Task: estimate the r2SCAN, for the best-conducting or the mean polarisation result for trigonal CuZrS2 (P3m1, trigonal) (remark: above a zero of ε1 at 1.26 eV that is too damped to count).
Answer: energy of the lowest plasmon for the best-conducting or the mean polarisation 19.66 eV

Task: estimate the r2SCAN, for the best-conducting or the mean polarisation result for CaGa (Pm-3m).
Answer: energy of the lowest plasmon for the best-conducting or the mean polarisation 11.36 eV

Task: estimate the r2SCAN, for the best-conducting or the mean polarisation result for orthorhombic ZrCrB4 (Cmmm, orthorhombic) (wavelength: 633, thickness: 10).
Answer: energy of the lowest plasmon for the best-conducting or the mean polarisation 22.69 eV

Q: What does PBEsol, for the best-conducting or the mean polarisation give for BaHg4In2Ge2 (P4/mmm) (wavelength: 532, thickness: 10)?
A: The energy of the lowest plasmon for the best-conducting or the mean polarisation is 9.78 eV.

Q: What does r2SCAN, for the best-conducting or the mean polarisation give for BaTaO3 (Pm-3m) (wavelength: 496, thickness: 200)?
A: The energy of the lowest plasmon for the best-conducting or the mean polarisation is 2.04 eV.

Task: estimate the r2SCAN+rVV10, for the best-conducting or the mean polarisation result for hexagonal InTaSe2 (P-6m2, hexagonal).
Answer: energy of the lowest plasmon for the best-conducting or the mean polarisation 8.78 eV

Task: estimate the r2SCAN, for the best-conducting or the mean polarisation result for tetragonal ThBi4Te (P4/nmm, tetragonal).
Answer: energy of the lowest plasmon for the best-conducting or the mean polarisation 15.53 eV

Task: estimate the r2SCAN+rVV10, for the best-conducting or the mean polarisation result for AcCBr (C2/m).
Answer: energy of the lowest plasmon for the best-conducting or the mean polarisation 2.54 eV

Task: estimate the r2SCAN, for the best-conducting or the mean polarisation result for orthorhombic MgPdZn (Pnma, orthorhombic).
Answer: energy of the lowest plasmon for the best-conducting or the mean polarisation 11.37 eV

Q: What does r2SCAN+rVV10, for the best-conducting or the mean polarisation give for Cs2TlPo6 (I4/mmm)?
A: The energy of the lowest plasmon for the best-conducting or the mean polarisation is 10.21 eV.

Task: estimate the r2SCAN, for the best-conducting or the mean polarisation result for C11b Zr2Cu (remark: above a zero of ε1 at 0.90 eV that is too damped to count).
Answer: energy of the lowest plasmon for the best-conducting or the mean polarisation 15.70 eV

Task: estimate the r2SCAN, for the best-conducting or the mean polarisation result for cubic SrHg (Pm-3m, cubic).
Answer: energy of the lowest plasmon for the best-conducting or the mean polarisation 3.96 eV

Task: estimate the PBEsol, for the best-conducting or the mean polarisation result for rhombohedral NiCu4Al2 (R-3m, rhombohedral) (wavelength: 800, thickness: 10) (remark: above a zero of ε1 at 2.46 eV that is too damped to count).
Answer: energy of the lowest plasmon for the best-conducting or the mean polarisation 16.12 eV

Task: estimate the r2SCAN, for the best-conducting or the mean polarisation result for cubic LiScAu2 (Fm-3m, cubic) (remark: above a zero of ε1 at 3.31 eV that is too damped to count).
Answer: energy of the lowest plasmon for the best-conducting or the mean polarisation 10.47 eV

Q: What does r2SCAN+rVV10, for the best-conducting or the mean polarisation give for In3SbTe2 (P-3m1)?
A: The energy of the lowest plasmon for the best-conducting or the mean polarisation is 14.16 eV.

Task: estimate the r2SCAN+rVV10, for the best-conducting or the mean polarisation result for BaMg4Pt (Cmcm).
Answer: energy of the lowest plasmon for the best-conducting or the mean polarisation 9.03 eV

Task: estimate the r2SCAN+rVV10, for the best-conducting or the mean polarisation result for Na2InSn (P4/mmm).
Answer: energy of the lowest plasmon for the best-conducting or the mean polarisation 11.01 eV

Q: What does r2SCAN+rVV10, for the best-conducting or the mean polarisation give for ThAsN (P4/nmm)?
A: The energy of the lowest plasmon for the best-conducting or the mean polarisation is 14.97 eV.

Task: estimate the r2SCAN+rVV10, for the best-conducting or the mean polarisation result for cubic ZrMo3 (Pm-3n, cubic).
Answer: energy of the lowest plasmon for the best-conducting or the mean polarisation 11.14 eV

Task: estimate the r2SCAN, for the best-conducting or the mean polarisation result for hexagonal CaNb2B6 (P6/mmm, hexagonal).
Answer: energy of the lowest plasmon for the best-conducting or the mean polarisation 20.77 eV

Task: estimate the r2SCAN+rVV10, for the best-conducting or the mean polarisation result for Lu2SnC (P63/mmc) (wavelength: 633, thickness: 10).
Answer: energy of the lowest plasmon for the best-conducting or the mean polarisation 15.50 eV and photon energy at which transitions between bands give an ε2 of 1 for the best-conducting or the mean polarisation 0.86 eV

Q: What does r2SCAN+rVV10, for the best-conducting or the mean polarisation give for monoclinic Y2C2I (C2/m, monoclinic)?
A: The energy of the lowest plasmon for the best-conducting or the mean polarisation is 16.00 eV.

Task: estimate the r2SCAN+rVV10, for the best-conducting or the mean polarisation result for HfTe3 (P21/m) (remark: above a zero of ε1 at 2.57 eV that is too damped to count).
Answer: energy of the lowest plasmon for the best-conducting or the mean polarisation 17.89 eV

Task: estimate the r2SCAN, for the best-conducting or the mean polarisation result for CaPtAl2 (Cmcm).
Answer: energy of the lowest plasmon for the best-conducting or the mean polarisation 14.63 eV